Computed values

- ZnPd2Ni in Fm-3m, lattice parameters set to NiAu2Zn values: mBEEF computed band gap 0.0 eV
- PtRuW2 in P4/mmm: DFT (r2SCAN) computed band gap 0.0 eV
- tantalum nitride in P-62m, +0.8% (0001) biaxial strain: hybrid DFT (HSE06) computed band gap 0.0 eV; vs lab value: unstrained TaN (ε, hexagonal, P-62m): band gap = 0 eV (a metal, no gap)
- α-quartz GeO2 in P3121: r2SCAN-L computed band gap 3.6 eV; vs lab value: band gap = 6.6 eV (hexagonal, quartz type)
- InCuPt2 in Cmmm: DFT (r2SCAN) computed band gap 0.0 eV
- Al3NAs2 in I-4m2, +1.5% biaxial strain in the (001) plane: evGW0@r2SCAN computed band gap 1.5 eV
- In4PBiSb2 in R3m: DFT (r2SCAN) computed band gap 0.0 eV
- Li2MgSiTe4 in I-42m, uniaxial ε_[100] = +2%, ε⊥ = 0: hybrid DFT (HSE06) computed band gap 2.2 eV
- CaGe4O9 in C2, +0.5% (010) biaxial strain: WC computed band gap 3.2 eV
- ordered Cs0.5K0.5CdP in C2/m: hybrid DFT (HSE06) computed band gap 1.0 eV
- Y2Fe2BC in Imma: DFT (LDA) computed band gap 0.0 eV
- Ta2Hf3Sc in P-62m: MS2 computed band gap 0.0 eV
- ordered Na0.5Li0.5AuPbTe2 in P2, under uniaxial strain of -1% in the [100] direction: DD-r2SCANH computed band gap 1.5 eV
- ZnFr2H4 in I4/mmm: SOGGA computed band gap 1.2 eV
- AlPt2Y in P6_3/mmc: DFT (r2SCAN) computed band gap 0.0 eV
- Cd2Hg5Te7 in R3m: hybrid DFT (HSE06) computed band gap 0.2 eV